DFT results

amorphous indium gallium zinc oxide with an atomic ratio of In:Ga:Zn = 2:1:3, Zn atom (bonded to 4 O; 2.33 Å from the defect) at interstitial H (charge +1; as a hydroxyl; nearest metals Zn at 2.3 Å, In at 2.3 Å, Zn at 2.4 Å, Ga at 2.7 Å and Zn at 3.0 Å) by DFT (r2SCAN) (remark: not checked against measurements; a learned potential made the glass; without the cell's charged background, about 0.2 eV higher per unit of positive charge; with the core hole its sign may differ) => initial-state contribution to the Zn 1s binding energy shift from the average over Zn atoms in the defect-free film -0.07 eV, initial-state contribution to the Zn 1s binding energy shift, referenced to the same atom with no defect present 0.18 eV